Simulation summary

Formula & Symmetry & Case & Functional & Remark & Result \\
\hline
CsCl-type SrCd & - & r2SCAN lattice parameters and atomic positions & r2SCAN + Boltzmann transport with a constant mean free path & this method missed its lab check; the bands' parts of the mean Hall coefficient nearly cancel, so unequal scattering could change even its sign & apparent carrier density from the size of the mean Hall coefficient at 295 K 8.55 ×10²² cm⁻³; Hall mobility at 295 K per nm of mean free path 0.527 cm²/(V s) \\
CrB-type molybdenum monoboride & - & after r2SCAN structural relaxation, unit cell with c < a < b & LAK + Boltzmann transport with a constant mean free path & the same calculation in r2SCAN missed its lab check & apparent carrier density from the size of the mean Hall coefficient at 295 K 7.89 ×10²² cm⁻³; Hall mobility at 295 K per nm of mean free path 1.08 cm²/(V s) \\
Ti$_{2}$InC MAX phase & - & r2SCAN lattice parameters and atomic positions & LAK + Boltzmann transport with a constant mean free path & the same calculation in r2SCAN missed its lab check; the mean Hall coefficient's sign depends on the scattering that is assumed; so anisotropic that a polycrystal's value can lie far from the mean & apparent carrier density from the size of the mean Hall coefficient at 295 K 8.07 ×10²² cm⁻³; Hall mobility at 295 K per nm of mean free path 0.395 cm²/(V s) \\
ZrNiSb & Pnma, #62 & r²SCAN meta-GGA geometry, axes labelled c, a, b from longest to shortest & HSE06 + Boltzmann transport with a constant mean free path & the same calculation in r2SCAN missed its lab check & apparent carrier density from the size of the mean Hall coefficient at 295 K 1.65 ×10²² cm⁻³; Hall mobility at 295 K per nm of mean free path 1.69 cm²/(V s) \\
CaHg$_{2}$ & P6/mmm, #191 & r2SCAN lattice parameters and atomic positions & LAK + Boltzmann transport with a constant mean free path & the same calculation in r2SCAN missed its lab check & apparent carrier density from the size of the mean Hall coefficient at 295 K 1.80 ×10²² cm⁻³; Hall mobility at 295 K per nm of mean free path 2.15 cm²/(V s) \\
Ta$_{3}$Sn & Pm$\bar{3}$n, #223 & r2SCAN lattice parameters and atomic positions & HSE06 + Boltzmann transport with a constant mean free path & the same calculation in r2SCAN missed its lab check & apparent carrier density from the size of the mean Hall coefficient at 295 K 1.59 ×10²² cm⁻³; Hall mobility at 295 K per nm of mean free path 3.22 cm²/(V s) \\
MoSi2-type Zr$_{2}$Pd & I4/mmm, #139 & r2SCAN lattice parameters and atomic positions & r2SCAN + Boltzmann transport with a constant mean free path & this method missed its lab check & apparent carrier density from the size of the mean Hall coefficient at 295 K 4.56 ×10²² cm⁻³; Hall mobility at 295 K per nm of mean free path 1.07 cm²/(V s) \\
Ni$_{8}$Bi$_{8}$SI & P4, #75 & r2SCAN lattice parameters and atomic positions & HSE06 + Boltzmann transport with a constant mean free path & the same calculation in r2SCAN missed its lab check; so anisotropic that a polycrystal's value can lie far from the mean & apparent carrier density from the size of the mean Hall coefficient at 295 K 2.29 ×10²² cm⁻³; Hall mobility at 295 K per nm of mean free path 0.952 cm²/(V s) \\
Ta$_{6}$Ga$_{5}$ & P6$_{3}$/mmc, #194 & r2SCAN lattice parameters and atomic positions & PBEsol + Boltzmann transport with a constant mean free path & the same calculation in r2SCAN missed its lab check & apparent carrier density from the size of the mean Hall coefficient at 295 K 0.817 ×10²² cm⁻³; Hall mobility at 295 K per nm of mean free path 3.60 cm²/(V s) \\
SrPdTl$_{2}$ & Cmcm, #63 & geometry optimized at the r²SCAN level, axis convention a < c < b & PBEsol + Boltzmann transport with a constant mean free path & the same calculation in r2SCAN missed its lab check & apparent carrier density from the size of the mean Hall coefficient at 295 K 4.13 ×10²² cm⁻³; Hall mobility at 295 K per nm of mean free path 0.966 cm²/(V s) \\
LuPt$_{2}$Si & Pnma, #62 & crystal structure from r²SCAN, lattice constants ordered c < b < a & LAK + Boltzmann transport with a constant mean free path & the same calculation in r2SCAN missed its lab check & apparent carrier density from the size of the mean Hall coefficient at 295 K 1.94 ×10²² cm⁻³; Hall mobility at 295 K per nm of mean free path 1.46 cm²/(V s) \\
LaRhSi3 & I4mm & r2SCAN structure & PBEsol + Boltzmann transport with a constant mean free path & the same calculation in r2SCAN missed its lab check & apparent carrier density from the size of the mean Hall coefficient at 295 K 4.89 ×10²² cm⁻³; Hall mobility at 295 K per nm of mean free path 0.738 cm²/(V s) \\
Ir$_{2}$Al$_{9}$ & P2$_{1}$/c, #14 & r²SCAN geometry, a < b < c setting & PBEsol + Boltzmann transport with a constant mean free path & the same calculation in r2SCAN missed its lab check & apparent carrier density from the size of the mean Hall coefficient at 295 K 1.97 ×10²² cm⁻³; Hall mobility at 295 K per nm of mean free path 1.09 cm²/(V s) \\
LiTi$_{3}$S$_{6}$ & P$\bar{3}$m1, #164 & r2SCAN lattice parameters and atomic positions & LAK + Boltzmann transport with a constant mean free path & the same calculation in r2SCAN missed its lab check; without dispersion, so weakly bound layers or chains may lie too far apart; so anisotropic that a polycrystal's value can lie far from the mean; numerically unsure, as it hardly conducts in one direction & apparent carrier density from the size of the mean Hall coefficient at 295 K 0.760 ×10²² cm⁻³ \\
Y$_{3}$Pd$_{2}$ & R$\bar{3}$, #148 & r2SCAN lattice parameters and atomic positions & r2SCAN + SOC + Boltzmann transport with a constant mean free path & the same calculation in r2SCAN missed its lab check; a lower, magnetic state may exist & apparent carrier density from the size of the mean Hall coefficient at 295 K 40.6 ×10²² cm⁻³; Hall mobility at 295 K per nm of mean free path 0.0542 cm²/(V s) \\
La$_{2}$MgNi$_{2}$ & P4/mbm, #127 & r2SCAN lattice parameters and atomic positions & LAK + Boltzmann transport with a constant mean free path & the same calculation in r2SCAN missed its lab check & apparent carrier density from the size of the mean Hall coefficient at 295 K 4.42 ×10²² cm⁻³; Hall mobility at 295 K per nm of mean free path 0.805 cm²/(V s) \\